α-Ca by PBEsol+D3(BJ) -> density of states within about 0.4 eV of the Fermi level 1.143 states/eV per atom, Drude plasma energy (mean over directions) 3.765 eV, resistivity times mean free path, ρλ (mean over directions) 12.18 10⁻¹⁶ Ω m²
Ge4SiC [P3m1, trigonal], V_C[0], 24-atom cell by GGA-PBEsol -> density of states within about 0.4 eV of the Fermi level 0.194 states/eV per atom
In3AlN2As2 [P3m1, trigonal] by PBE+D3(BJ) -> density of states within about 0.4 eV of the Fermi level 0.216 states/eV per atom
PtPd2NiSi2Ge2 [Pm] by LAK -> density of states within about 0.4 eV of the Fermi level 0.261 states/eV per atom
Hf3Si2 [P4/mbm], neutral Hf vacancy (6-fold site), 30-atom cell by GGA-PBEsol -> density of states within about 0.4 eV of the Fermi level 0.651 states/eV per atom
TaSe2, Cl_Se in a sheet, 7.14% Cl by GGA-PBE -> density of states within about 0.4 eV of the Fermi level 0.597 states/eV per atom
Sn [P6_3/mmc, hexagonal], P_Sn (site 1 of 2), 12.5% P by GGA-PBEsol (remark: doubtful) -> density of states within about 0.4 eV of the Fermi level 0.216 states/eV per atom
Al4CuMgO8 [F-43m, cubic], V_O[0] (next to 3 Al and 1 Cu), 28-atom cell by GGA-PBEsol (remark: doubtful: the average over energy may be far from the value at the Fermi level itself, and can even change the other way) -> density of states within about 0.4 eV of the Fermi level 0.099 states/eV per atom